Calculated properties

| Compound | Space group | System | Functional | Remark | Result |
|---|---|---|---|---|---|
| CaCu5-type YCu<sub>5</sub> | - | neutral Y vacancy defect, cell size N<sub>atoms</sub> = 36 | r²SCAN | - | mean outward shift of the defect site's first shell of neighbours -0.036 Å; largest shift of a host atom 0.215 Å |
| Zn3CdTe4 | P-43m | - | GGA-PBE | - | energy of mixing from ZnTe and CdTe in the F-43m structure 10.00 meV/atom |
| tetragonal PdAu<sub>2</sub>(001) surface | No. 139 | film 12.1 angstroms in thickness | r²SCAN | doubtful: the k-mesh, or the interpolation on it, may be too coarse | density of states within about 0.2 eV of the Fermi level 0.377 states/eV per atom |
| cubic AgCuNiSn(110) surface | No. 216 | film 6.7 angstroms in thickness | LDA | - | work function 4.78 eV |